Computed values

Within r²SCAN, a thin film exposing the (11-20) face of Y3C2 (thickness: approx. 7 Å) is found to have a work function of 2.4 eV.

Within r²SCAN, the D1a WNi4(101) surface (film thickness 6.0 Å) is found to have a work function of 4.8 eV.

Within HSE06, the (100) surface of Y5P4S (space group I4/m) (8.8 Å film) is found to have a work function of 3.3 eV.

Rb replacing K in a sheet of Cl4KOOs (1 out of 4) was studied in mBEEF, where its work function equals 7.1 eV.

The (100) surface of YbRu2Si2 (space group I4/mmm) (6.2 Å film) was studied in HSE06, where its work function equals 4.3 eV.

Within HSE06, the tetragonal FePd2Au(110) surface (space group P4/mmm) (film thickness 5.9 Å) is found to have a work function of 4.7 eV.

A neutral S vacancy (next to 1 Hf and 2 Sn) in a sheet of HfSn2S3Se3 (27-atom cell) was studied in PBEsol, where its work function equals 5.1 eV.

the orthorhombic TiV2C(010) surface (space group Cmcm) (film thickness 4.3 Å) was studied in rMS-RPBEl, where its work function equals 3.8 eV.

Within r²SCAN, a thin film exposing the (10-10) face of TiPdIn (~8 Å thick, outermost In replaced by Ga) is found to have a work function of 4.8 eV.

Within HSE06, the (101) surface of Rh5AgIn4 (space group P4/mmm) (9.4 Å film) is found to have a work function of 3.8 eV.

Within r²SCAN, the tetragonal Mo2RuNi(100) surface (space group I4/mmm) (film thickness 3.8 Å) is found to have a work function of 4.3 eV.

Within HSE06, the (110) surface of Ca4Mg (space group I4/m) (6.8 Å film) is found to have a work function of 3.0 eV.

A thin film exposing the (10-10) face of TiCu2 (~7 Å thick, outermost Cu replaced by Ag) was studied in PBEsol, where its work function equals 4.6 eV.

the tetragonal VW2Ge3Si3(110) surface (space group I4mm) (film thickness 4.6 Å) was studied in HSE06, where its work function equals 4.6 eV.

the trigonal SrAu2AgZn2(11-20) surface (space group P-3m1) (film thickness 4.5 Å) was studied in optPBE-vdW (remark: doubtful), where its work function equals 4.0 eV.

Within PBEsol, the rhombohedral Fe3GaAl(10-11) surface (space group R-3m) (film thickness 4.2 Å) is found to have a work function of 4.5 eV.

the rhombohedral BaSrPdAl(11-20) surface (space group R3m) (film thickness 6.6 Å) was studied in PBEsol, where its work function equals 2.7 eV.

Within PBEsol, the (010) surface of MgY3Ir3Zn2 (space group Amm2) (12.2 Å film) is found to have a work function of 3.1 eV.

The (111) surface of Pd2Si (space group Fm-3m) (13.1 Å film) was studied in HSE06, where its work function equals 4.4 eV. Experiment gives Pd2Si (P-62m) a work function of 5.1 eV (approximate mid-value of reported values).

the tetragonal ordered CoIn0.2Al0.8(101) surface (space group P4/mmm) (film thickness 11.1 Å) was studied in PBEsol, where its work function equals 4.1 eV.

Within HSE06, the tetragonal RuCo2Ni2Al5(110) surface (space group P4mm) (film thickness 6.2 Å) (remark: doubtful) is found to have a work function of 4.8 eV.

Within TASK, the orthorhombic Nb5Te(010) surface (space group Cmmm) (film thickness 13.7 Å) is found to have a work function of 4.5 eV.

The (010) surface of PtPd5 (space group C2/m) (16.5 Å film) was studied in r²SCAN, where its work function equals 4.9 eV.

The (10-10) surface of delafossite YCuO2 (space group R-3m) (7.1 Å film) was studied in TASK, where its work function equals 4.3 eV.

the tetragonal RhGa4(001) surface (space group P-42_1c) (film thickness 13.0 Å) was studied in optB86b-vdW, where its work function equals 4.6 eV.

the tetragonal LaAgCuGe2(100) surface (space group I-4m2) (film thickness 4.3 Å) was studied in HSE06 (remark: doubtful), where its work function equals 3.8 eV.

The (100) surface of YbCr2Si2 (space group I4/mmm) (3.7 Å film) was studied in PBEsol, where its work function equals 4.1 eV.

Within HSE06, the hexagonal BaAuSn(11-20) surface (space group P6_3/mmc) (film thickness 7.0 Å) is found to have a work function of 3.3 eV.

Within PBEsol, the (010) surface of Ni5Si2 (space group Cccm) (11.0 Å film) is found to have a work function of 4.6 eV.

Within r²SCAN, the orthorhombic La2Au(001) surface (space group Pnma) (film thickness 18.8 Å) is found to have a work function of 2.6 eV.

Within vdW-DF2, the tetragonal Ba3Mg2Zn(101) surface (space group P4/mmm) (film thickness 11.7 Å) is found to have a work function of 3.0 eV.

Within HISS, the (11-20) surface of ScHfN (space group P3m1) (4.8 Å film) is found to have a work function of 3.1 eV.